Calculated properties

Within r2SCAN+rVV10 shifted to the HSE06 gap, C9H18ClN (P21) is found to have a RI at 589 nm (5° from the c axis) of 1.63, an index of refraction at 589 nm approximately perpendicular to the bc-plane of 1.63 and a refractive index n_b at 589 nm of 1.64.

Within r2SCAN+U shifted to the HSE06 gap, CeNbO4 (C2/c) is found to have a refractive index n_b at 589 nm of 2.08, an index of refraction at 589 nm approximately perpendicular to the bc-plane of 2.11 and a RI at 589 nm (6° from the c axis) of 2.16.